Computed values

Compound  Symmetry  System  Functional  Result
K$_3$YIr$_6$O$_{19}$  #146  neutral missing O atom  r2SCAN  change of the net moment by a vacancy 0.01 μB
LaZr$_{35}$  #187  -  r2SCAN  density 6.47 g/cm³; energy above competing phases 34 meV/atom; cohesive energy 5.61 eV/atom; states at Fermi level 0.77 per eV per atom